{"compound": "tetragonal Ca4CdTe5", "space_group": "I4/mmm, #139", "method": "DFT (PBEsol)", "remark": "doubtful", "relative permittivity ε_r (electronic contribution, averaged over directions)": 8.865, "static refractive index n(0) averaged over directions": 2.977}